First-principles data

We ran r²SCAN on monoclinic ReGe₂ (C2/m, monoclinic) and found that its 44 component of the elastic stiffness tensor in Voigt notation is 146 GPa, its 55 component of the elastic stiffness tensor in Voigt notation is 105 GPa, its 66 component of the elastic stiffness tensor in Voigt notation is 103 GPa, its 15 component of the elastic stiffness tensor in Voigt notation is 15.5 GPa, its 25 component of the elastic stiffness tensor in Voigt notation is 11.6 GPa and its 35 component of the elastic stiffness tensor in Voigt notation is -16.7 GPa. When monoclinic Tl₄PaS₄ (C2/m, monoclinic) is calculated with r2SCAN+rVV10 shifted to the HSE06 gap, the calculated optical absorption onset relative to Eg is 0.05 eV, the photon energy hν at the 10 per micron onset of direct absorption is 3.82 eV, the direct contribution to the absorption coefficient at 589 nm is 3.2 per μm and the ideal solar cell efficiency for a 0.5 μm thick absorber with direct absorption only is 27.5 %. We ran r2SCAN+rVV10 on rhombohedral K₄BiPu₃S₈ (R3̄m, rhombohedral) and found that its principal component of the electric field gradient at the bismuth site is -7.97 ×10²¹ V/m², its EFG asymmetry parameter η at the Bi site is 0.00, its magnitude of the Bi quadrupole coupling constant is 81.3 MHz and its position of the highest-frequency peak in the bismuth NQR spectrum is 13.6 MHz. When orthorhombic MgPtAl (Pnma, orthorhombic) is calculated with r²SCAN, the DOS(EF) is 0.33 per eV per atom. When rhombohedral Ta₂MnAl₃ (R3̄m, rhombohedral) is calculated with r²SCAN (remark: metallic, and in good metals electrons carry most of the heat), the B/G is 1.29, the longitudinal sound velocity is 6.02 km s⁻¹, the sound velocity vT (shear mode) is 3.72 km s⁻¹, the average sound velocity is 4.10 km s⁻¹, the Debye temperature (ΘD) is 493 K and the minimum phonon thermal conductivity is 1.2 W/m-K. When tetragonal YScN₂ (P4/mmm, tetragonal) is calculated with r²SCAN, the atomic volume is 13.1 Å3/atom. We ran r2SCAN with spin–orbit coupling on Sr3Ta2O8 (C2/c) and found that its VB spin splitting is 0.00 meV, its spin-splitting coefficient αVB is 0.00 eV Å, its conduction-band spin splitting Δc is 0.00 meV and its coefficient α of the linear-in-k spin splitting in the conduction band is 0.00 eV Å. When monoclinic K₂FeO₃ (C2/c, monoclinic) is calculated with r2SCAN+U, the average Bader volume of K is 18.4 Å^3, the average Bader volume of Fe is 8.0 Å^3 and the average Bader volume of O is 15.6 Å^3. We ran r²SCAN on Ti2GeH (I4/mcm) and found that its E_f is -0.69 eV atom⁻¹. When orthorhombic K₂CmCl₅ (Pnma, orthorhombic) is calculated with r2SCAN+rVV10, the occupied Cl 3p band centre relative to the VBM is -1.29 eV. We ran r²SCAN on tetragonal CaSn₂Ge (P4/mmm, tetragonal) and found that its imaginary part of the interband dielectric function at 0.5 eV is 180, its imaginary part of the interband dielectric function at 0.75 eV is 123, its imaginary part of the interband dielectric function at 1 eV is 87, its imaginary part of the interband dielectric function at 1.25 eV is 51, its imaginary part of the interband dielectric function at 1.5 eV is 35 and its imaginary part of the interband dielectric function at 2 eV is 21. We ran r²SCAN on tetragonal Mg₅PdIn₄ (P4/mmm, tetragonal) and found that its Pd-4d N(EF) per eV per Pd atom is 0.16, its In-5s N(EF) per eV per In atom is 0.12 and its In-5p N(EF) per eV per In atom is 0.45. We ran r²SCAN on PuMgSnH (P4/nmm) and found that its magnitude of the Pu spin magnetic moment with spin-orbit coupling is 4.37 μB. We ran r²SCAN on tetragonal Ag₄SiP₈ (I4₁/a, tetragonal) and found that its average Bader volume of Ag is 20.1 Å^3, its average Bader volume of Si is 8.7 Å^3 and its average Bader volume of P is 19.7 Å^3. We ran r²SCAN on monoclinic NaMnHfS₃ (P2₁/m, monoclinic) and found that its atomic volume is 20.8 Å3/atom. We ran r2SCAN+rVV10 on monoclinic Cs₃AcTh₂Te₆ (C2/m, monoclinic) and found that its worst-axis ρ0λ is 151 ×10⁻¹⁶ Ω m².